First-principles data

Al₅Ni₂RhRu₂ in P4mm, (110) surface plane, 6.3 Å film by hybrid DFT (HSE06) → work function φ 4.81 eV
HgTi₂Br₄ in C2/m, neutral missing bromine atom (V_Br) (site 2 of 2), 28-atom cell by DFT (PBEsol) → average outward relaxation of the first-neighbor shell around the defect 0.051 Å, largest displacement of a host atom 0.110 Å
Mo₃Mg₂O₈ in P6₃mc, vanadium dopant on a molybdenum site, 1 in 6 by SOGGA11 (remark: doubtful: it includes the strain energy of another functional's geometry) → energy of substitution -0.88 eV
Hf2S3Se, neutral Se vacancy (site 2 of 2) in a sheet, 36-atom cell, from the pure elements by hybrid DFT (HSE06) (remark: doubtful: it includes the strain energy of another functional's geometry) → energy of formation 3.72 eV